When the (110) surface of Hf5Ru4Ni (space group P4/mmm) (9.0 Å film) is calculated with GGA-PBEsol, the E_surf is 2.3 J m⁻².
When the (0001) facet of Al4Rh3 (space group R-3m) (13.4 Å thick film) is calculated with SCAN+rVV10 (remark: doubtful: it includes the strain energy of another functional's geometry), the E_surf is 1.8 J m⁻².
When the (110) facet of CrRu4Ti3 (space group P4/mmm) (10.7 Å thick film) is calculated with r2SCAN meta-GGA, the E_surf is 2.6 J m⁻².
When the (100) facet of GaMgRu (space group Amm2) (6.3 Å thick film) is calculated with r²SCAN+SOC (remark: doubtful: it includes the strain energy of another functional's geometry), the E_surf is 1.4 J m⁻².
We ran GAM on the (001) facet of NiPdY4 (space group C2/c) (5.1 Å thick film) (remark: doubtful: it includes the strain energy of another functional's geometry) and found that its E_surf is 1.2 J m⁻².
When the (101) surface of Ta5WRu4 (space group P4/mmm) (9.4 Å film) is calculated with mBEEF (remark: doubtful: it includes the strain energy of another functional's geometry), the E_surf is 2.8 J m⁻².
We ran PET-OMat-S (machine-learned potential) on the (001) facet of Ru2Ta (space group I41/amd) (18.0 Å thick film) and found that its E_surf is 2.5 J m⁻².
We ran PET-OMat-S (machine-learned potential) on the (101) surface of Au2Zn2In (space group I4/mmm) (10.7 Å film) and found that its E_surf is 0.7 J m⁻².
When the (0001) surface of TaRh3 (space group P63/mmc) (19.9 Å film) is calculated with r²SCAN+D3(BJ), the E_surf is 3.1 J m⁻².
We ran DFT-LDA on the (110) facet of AlMo6Ti2 (space group C2/m) (8.3 Å thick film) (remark: doubtful: it includes the strain energy of another functional's geometry) and found that its E_surf is 3.1 J m⁻².
When the (110) facet of KSe3Tl (space group Cmc21) (12.0 Å thick film) is calculated with WC (remark: doubtful: it includes the strain energy of another functional's geometry), the E_surf is 0.2 J m⁻².
When the (001) facet of alpha-cristobalite germania (9.0 Å thick film) is calculated with r2SCAN meta-GGA, the E_surf is 1.7 J m⁻².
When the (100) facet of Bi2F2OSr2Ti2 (space group I4/mmm) (8.1 Å thick film) is calculated with GGA-PBEsol, the E_surf is 0.9 J m⁻².
We ran SOGGA on the (110) facet of CoTi2Zn (space group P4/mmm) (10.6 Å thick film) (remark: doubtful: it includes the strain energy of another functional's geometry) and found that its E_surf is 2.1 J m⁻².
We ran DFT-LDA on the (11-20) surface of Al5PSb4 (space group R3m) (6.4 Å film) (remark: doubtful: it includes the strain energy of another functional's geometry) and found that its E_surf is 0.8 J m⁻².
We ran r2SCAN meta-GGA on the (11-20) facet of AsPd2Te (space group P-6m2) (7.9 Å thick film) and found that its E_surf is 0.5 J m⁻².
When the (110) facet of GaPtV (space group I4mm) (5.9 Å thick film) is calculated with r2SCAN meta-GGA, the E_surf is 1.9 J m⁻².
We ran HSE06 hybrid DFT on the (001) facet of FeNi6Pt2 (space group C2/m) (7.2 Å thick film) (remark: doubtful: it includes the strain energy of another functional's geometry) and found that its E_surf is 1.9 J m⁻².
We ran HSE12s on the (10-10) facet of CoGaY (space group P-62m) (17.9 Å thick film) (remark: doubtful: it includes the strain energy of another functional's geometry) and found that its E_surf is 1.5 J m⁻².
We ran HISS on the (100) facet of GaHfV (space group P4/nmm) (9.2 Å thick film) (remark: doubtful: it includes the strain energy of another functional's geometry) and found that its E_surf is 2.5 J m⁻².
We ran r²SCAN+rVV10 on the (11-20) facet of C3Si2Ti (space group P3m1) (7.8 Å thick film) and found that its E_surf is 2.6 J m⁻².
We ran MACE-MPA-0 (machine-learned potential) on the (001) facet of C3Ti2W2 (space group C2/m) (5.1 Å thick film) and found that its E_surf is 2.8 J m⁻².
We ran r2SCAN meta-GGA on the (001) facet of Pd3V2 (space group Cmcm) (8.7 Å thick film) and found that its E_surf is 1.7 J m⁻².
When the (110) facet of AlCoIrPt (space group P4mm) (5.9 Å thick film) is calculated with DFT-LDA (remark: doubtful: it includes the strain energy of another functional's geometry), the E_surf is 2.8 J m⁻².